clean (110) surface of RuAl, Cl atom (in Cl2MoO2; bonded to Mo, and to Ru of the surface) of reacted MoO2Cl2 (split into Cl2MoO (on Al and Ru) and O (on Al and Ru)), coverage = 1.00/nm2 by PBEsol ΔSCF on r2SCAN+rVV10 geometries (remark: its lab check passed, but had no case like this; other products may be lower) => core-level Cl 2p3/2 binding energy (from the Fermi level, calibrated to one measured line) 198.88 eV
bare (001) surface of C54-TiSi₂, Cl atom (bonded to Mo, and to Ti of the surface; one of 2 alike) of intact adsorbed MoO2Cl2, coverage = 0.64/nm2 by PBEsol ΔSCF on r2SCAN+rVV10 geometries (remark: its lab check passed, but had no case like this; the thin slab distorts; the surface is metastable, as it has a lower form; partly dissociated, with a bond stretched by over 18%; at best metastable, as a reacted form is lower) => core-level Cl 2p3/2 binding energy (from the Fermi level, calibrated to one measured line) 198.69 eV
clean Ru(0001), Cl atom (bonded to Mo, and to Ru of the surface; one of 2 alike) of intact adsorbed MoCl5, coverage = 0.99/nm2 by r2SCAN ΔSCF on r2SCAN+rVV10 geometries (remark: its lab check passed, but had no case like this) => core-level Cl 2p3/2 binding energy (from the Fermi level, calibrated to one measured line) 198.64 eV
Si(100)-(2×1), with one H on each dimer atom, Cl atom (bonded to Si of the surface) of reacted SnCl4 (split into Cl3Sn (on Si) and Cl (on Si)), coverage 0.85 per nm² by PBEsol ΔSCF on r2SCAN+rVV10 geometries (remark: its lab check passed, but had no case like this; other products may be lower) => core-level Cl 2p3/2 binding energy (from the vacuum level of the adsorbate-free surface, calibrated to one measured line) 203.77 eV
clean (110) surface of NiAl, Cl atom (bonded to Al of the surface; one of 2 alike) of reacted SnCl4 (split into Cl3Sn (on Al and Ni) and Cl (on Al and Ni)), coverage = 1.08/nm2 by PBEsol ΔSCF on r2SCAN+rVV10 geometries (remark: its lab check passed, but had no case like this; other products may be lower) => core-level Cl 2p3/2 binding energy (from the Fermi level, calibrated to one measured line) 198.19 eV
clean Rh(111), Cl atom (in Cl3Ti; bonded to Ti) of the adsorbed product of the step TiCl4 → TiCl3* + Cl*, coverage = 1.01/nm2 by RPBE ΔSCF on r2SCAN+rVV10 geometries (remark: its lab check passed, but had no case like this; the product may have lower forms) => core-level Cl 2p3/2 binding energy (from the Fermi level, calibrated to one measured line) 198.01 eV
low-cristobalite SiO₂ (101) facet terminated by single silanols at 4.9/nm², Cl atom (in AlClH2N; bonded to Al) of the adsorbed product of the step O-AlCl2* + NH3 → O-AlCl(NH2)* + HCl (earlier: AlCl3 monomer binds at O-H and loses Cl as HCl), coverage = 0.61/nm2 by r2SCAN ΔSCF on r2SCAN+rVV10 geometries (remark: its lab check passed, but had no case like this; the product may have lower forms) => core-level Cl 2p3/2 binding energy (from the vacuum level of the adsorbate-free surface, calibrated to one measured line) 205.06 eV
Al₂O₃ (amorphous, 7.2 surface OH per nm²), Cl atom (bonded to Al of the surface) of reacted SiHCl3 (split into Cl2H2OSi (with OH from the slab, with no bond to the surface) and Cl (on Al)), coverage = 0.90/nm2 by PBEsol ΔSCF on r2SCAN+rVV10 geometries (remark: its lab check passed, but had no case like this; one small patch, and a learned potential made the glass; the surface is metastable, as it has a lower form; other products may be lower) => core-level Cl 2p3/2 binding energy (from the vacuum level of the adsorbate-free surface, calibrated to one measured line) 203.41 eV